DFT results

Within r²SCAN+SOC, monoclinic Nb2CaSr3O9 (P21/c) is found to have a valence-band spin splitting of 0.00 meV, a valence-band linear Rashba/Dresselhaus spin-splitting coefficient of 0.00 eV Å, a conduction-band spin splitting Δc of 0.00 meV and a spin-splitting parameter α of the conduction band of 0.00 eV Å.
Within r²SCAN+SOC, rhombohedral sodium lanthanum sulfide (R-3m) is found to have a valence-band spin splitting of 0.00 meV, a valence-band linear Rashba/Dresselhaus spin-splitting coefficient of 0.00 eV Å, a conduction-band spin splitting Δc of 0.00 meV and a spin-splitting parameter α of the conduction band of 0.00 eV Å.